First-principles data

* a-Ga-Zn-O (cation ratio Ga:Zn = 5:1), Ga atom (bonded to 5 O at 1.87 to 2.12 Å), quenched structure 5, no defects: HSE06 on r²SCAN geometries (remark: such values missed their lab check; a learned potential made the glass) nuclear quadrupole coupling constant C_Q of ⁷¹Ga -14.6 MHz